Computed values

| crystal | system | functional | remark | result |
|---|---|---|---|---|
| gaseous Sr(NEtMe)2 | - | PBE0-D3(BJ) | - | dipole moment μ 5.26 D; energy of the highest occupied molecular orbital -4.59 eV; computed HOMO–LUMO gap 3.30 eV; zero-point vibrational energy (ZPVE) 565.5 kJ mol⁻¹; standard molar entropy S°_m(298 K) 486 J/(mol K); strongest IR band position (harmonic) 2878 cm-1 |
| Si–Rb pair (neutral atoms, isolated) | vs. E<sub>cm</sub>, classical scattering on the repulsive part of V(r), lowest state found | scalar-relativistic r2SCAN | not checked against measurements | elastic momentum-transfer cross section Q<sub>m</sub> at 100 eV 3.99 Å²; elastic momentum-transfer cross section Q<sub>m</sub> at 300 eV 2.22 Å²; elastic momentum-transfer cross section Q<sub>m</sub> at 1000 eV 1.05 Å²; elastic momentum-transfer cross section Q<sub>m</sub> at 3000 eV 0.489 Å² |
| clean Cu(111) | reaction [C2H5O]* + Hf(MeCp)2Me(OMe) → Me* + [C2H5O]Hf(MeCp)2(OMe) (Hf(MeCp)2Me(OMe) = methoxo(methyl)bis(methylcyclopentadienyl)hafnium) at a full inhibitor layer of ethanol (bound by EtOH → C2H5O* + ½ H2; 4.7 per nm²), A = 1.48 nm², P = 10 Pa | transition-state theory on r2SCAN+rVV10 | not checked against measurements; an unconfirmed saddle; the separated products may be too high; with estimated vibrations | lg(r<sub>net</sub> / s⁻¹) per site, competing pathways excluded, T = 150 °C -10.5; lg(r<sub>net</sub> / s⁻¹) per site, competing pathways excluded, T = 250 °C -8.9; lg(r<sub>net</sub> / s⁻¹) per site, competing pathways excluded, T = 350 °C -7.8 |
| Si(001)-(2×1):H surface, apart from the reacting sites | reaction Br* + H* → HBr(g) (recombinative desorption) at facing atoms of two dimer rows (Ge-Br and Ge-H), periodic surface cell, 2.36 nm² | RPBE//r2SCAN+rVV10 | not checked against measurements; a state with two lone dangling bonds may have a lower, spin-polarized form | E<sub>rxn</sub> to fully separated products 2.15 eV |